With mBEEF, we obtain for Hf$_{5}$Si$_{3}$ (P6$_{3}$/mcm, hexagonal) a density of electronic states g(E) within roughly 0.4 eV on either side of the Fermi level of 0.454 states/eV per atom.
With TASK, we obtain for the neutral point defect Au$_{\mathrm{Y}}$ in AuInY (P31m, trigonal) (27 atoms/cell) a density of electronic states g(E) within roughly 0.4 eV on either side of the Fermi level of 0.388 states/eV per atom.